GaZn2CuTe4 (space group I-42m, no. 121), (100) plane strained biaxially by -0.8%; MACE-MPA-0 (machine-learned potential); lowest optical phonon at the zone centre (negative if imaginary) 54.49 cm⁻¹
NbRh3 (space group Pm-3m), -1.5% biaxial strain in the (110) plane; PET-OMat-S (machine-learned potential); lowest optical phonon at the zone centre (negative if imaginary) 142.8 cm⁻¹
CsCu3Se2 (space group P-3m1); DFT (PBEsol); lowest optical phonon at the zone centre (negative if imaginary) 59.16 cm⁻¹; mean electronic relative permittivity 5.741; mean lattice thermal conductivity at 300 K 1.069 W/(m K); lattice thermal conductivity across the c axis at 300 K 1.165 W/(m K); lattice thermal conductivity along the c axis at 300 K 0.877 W/(m K); mean lattice thermal conductivity at 300 K with a single isotope of each element 1.071 W/(m K)
Mg2RuSc2 (space group I4/mmm, no. 139); DFT (PBEsol); lowest optical phonon at the zone centre (negative if imaginary) 117.9 cm⁻¹
Ga2AlBP4 (space group R3m), -1.5% biaxial strain in the (11-20) plane; DFT (PBEsol); lowest optical phonon at the zone centre (negative if imaginary) 66.27 cm⁻¹
Sn4CdSe5 (space group I4/m, no. 87); SevenNet-l3i5 (machine-learned potential) (remark: doubtful: the cell's symmetry or starting geometry may have kept it from a lower structure); lowest optical phonon at the zone centre (negative if imaginary) -44.83 cm⁻¹
In3AlSe6 (space group R3), on the lattice of In3AlS6; MACE-MPA-0 (machine-learned potential); lowest optical phonon at the zone centre (negative if imaginary) 40.00 cm⁻¹
ScLuGe2O7 (space group C2, no. 5); DFT (PBEsol); lowest optical phonon at the zone centre (negative if imaginary) 67.88 cm⁻¹; mean electronic relative permittivity 3.782; long-wavelength refractive index (mean over directions) 1.945
IrTaCa (space group P4/nmm, no. 129); PET-OMat-S (machine-learned potential); lowest optical phonon at the zone centre (negative if imaginary) 98.51 cm⁻¹
Ga2InP3 (space group Cmc2_1, no. 36), (100) plane strained biaxially by +1.2%; DFT (PBEsol); lowest optical phonon at the zone centre (negative if imaginary) 52.35 cm⁻¹
AlGa3PAs3 (space group P3m1, no. 156), (0001) plane strained biaxially by -2%; PET-OMat-S+D3(BJ) (machine-learned potential); lowest optical phonon at the zone centre (negative if imaginary) 45.10 cm⁻¹
Rh2Nb (space group Fd-3m, no. 227); DFT (PBEsol); lowest optical phonon at the zone centre (negative if imaginary) -121.6 cm⁻¹
BiAgLiNa (space group F-43m, no. 216), using the NaLiAgSb cell parameters; DFT (LDA); lowest optical phonon at the zone centre (negative if imaginary) 112.5 cm⁻¹
Zn2Ca2OSe2F2 (space group I4/mmm, no. 139); DFT (PBEsol); lowest optical phonon at the zone centre (negative if imaginary) -61.56 cm⁻¹; mean electronic relative permittivity 5.551; long-wavelength refractive index (mean over directions) 2.356
NbLi3Te4 (space group P-43m, no. 215); DFT (PBEsol); lowest optical phonon at the zone centre (negative if imaginary) 25.32 cm⁻¹; mean electronic relative permittivity 4.607; long-wavelength refractive index (mean over directions) 2.147; birefringence (extraordinary less ordinary index) 0.000
PdAg3 (space group I4/mmm, no. 139), using the Ag3Cu cell parameters; DFT (r2SCAN); lowest optical phonon at the zone centre (negative if imaginary) 128.6 cm⁻¹
ZnGa2STe2Se (space group P1), +1.6% biaxial strain in the (100) plane, other dimensions held; DFT (r2SCAN); lowest optical phonon at the zone centre (negative if imaginary) 67.33 cm⁻¹; mean electronic relative permittivity 7.477; long-wavelength refractive index (mean over directions) 2.734
CdHOBr (space group P6_3mc, no. 186), (0001) plane strained biaxially by +1.5%; DFT (r2SCAN); lowest optical phonon at the zone centre (negative if imaginary) 33.81 cm⁻¹; mean electronic relative permittivity 3.809; long-wavelength refractive index (mean over directions) 1.952; birefringence (extraordinary less ordinary index) -0.065
CaPbC4N4S4 (space group C2); DFT (r2SCAN); lowest optical phonon at the zone centre (negative if imaginary) 42.92 cm⁻¹
In6ZrLi (space group P4/mmm, no. 123); PET-MAD-S 1.6 (machine-learned potential); lowest optical phonon at the zone centre (negative if imaginary) 67.96 cm⁻¹
CsIF6 (space group R-3, no. 148), (10-10) plane strained biaxially by -1%; DFT (r2SCAN); lowest optical phonon at the zone centre (negative if imaginary) -80.36 cm⁻¹; mean electronic relative permittivity 2.360; long-wavelength refractive index (mean over directions) 1.536
hexagonal SnNi3; BEEF-vdW; lowest optical phonon at the zone centre (negative if imaginary) 94.07 cm⁻¹
SnPbSi2CGe3 (space group Cm); PET-MAD-S 1.6 (machine-learned potential); lowest optical phonon at the zone centre (negative if imaginary) 49.58 cm⁻¹
Ir6MoZr (space group P4/mmm, no. 123); PET-MAD-S 1.6 (machine-learned potential); lowest optical phonon at the zone centre (negative if imaginary) 114.4 cm⁻¹
Rb2CsCl3 (space group P-3m1, no. 164); DFT (LDA); lowest optical phonon at the zone centre (negative if imaginary) 54.96 cm⁻¹
In3Ni2 (space group P-3m1, no. 164), (11-20) plane strained biaxially by +1%; DFT (PBEsol); lowest optical phonon at the zone centre (negative if imaginary) 107.9 cm⁻¹
Al4BNP4 (space group R3m); PET-OMAD-S (machine-learned potential); lowest optical phonon at the zone centre (negative if imaginary) 69.25 cm⁻¹
ZnP2 (space group Pna2_1, no. 33); hybrid DFT (HSE06); lowest optical phonon at the zone centre (negative if imaginary) 86.74 cm⁻¹
Ba4Ge3O10 (space group I4/mmm, no. 139), +0.75% [110] uniaxial strain; DFT (PBEsol); lowest optical phonon at the zone centre (negative if imaginary) 64.18 cm⁻¹
AlIn4PAs4 (space group Imm2, no. 44); SOGGA11; lowest optical phonon at the zone centre (negative if imaginary) 19.95 cm⁻¹
Ge5Si3 (space group R3m, no. 160), uniaxial ε_[11-20] = +2.4%, ε_⊥ = 0; PET-OMAD-S (machine-learned potential); lowest optical phonon at the zone centre (negative if imaginary) 54.72 cm⁻¹
ZnMgO2 (space group P4/nmm, no. 129), +3% [100] uniaxial strain; DFT (PBEsol); lowest optical phonon at the zone centre (negative if imaginary) 118.1 cm⁻¹; mean lattice thermal conductivity at 300 K 11.14 W/(m K); lattice thermal conductivity across the c axis at 300 K 12.01 W/(m K); lattice thermal conductivity along the c axis at 300 K 9.400 W/(m K); mean lattice thermal conductivity at 300 K with a single isotope of each element 11.27 W/(m K)